Calculated properties

| Compound | System | Functional | Remark | N 1s BE shift vs. the same atom without the defect [eV] |
|---|---|---|---|---|
| amorphous HfO2 film with TiN(001) top and bottom electrodes and 5.2 × 10¹⁴ cm⁻² of extra oxygen | N atom (bonded to 5 Ti at 2.05 to 2.18 Å; 3.4 Å from the defect's centre; in the electrode's outer plane) at Mg on Hf's site (3.1 Å into the amorphous HfO2 from the electrode's outer plane) in a stack | LAK ΔSCF on r²SCAN geometries | atoms' shifts narrowly missed their lab check; one small model of the interface; the stack has a lower, rebuilt form | -0.23 |